Within r2SCAN, Y5Co2B6 in R-3m, No. 166 is found to have a lightness in the CIE L*a*b* color space of 76, a CIELAB a* (+ red, − green) of -1, a yellowness (b*) of -3 and a chroma (C*_ab) of 3.

Mg2HgF6 in P-31m was studied in r2SCAN+SOC, where its spin splitting of the valence band equals 0.00 meV, its spin-splitting parameter α of the valence band equals 0.00 eV Å, its spin splitting Δ_CB equals 0.00 meV and its spin-splitting parameter α of the conduction band equals 0.00 eV Å.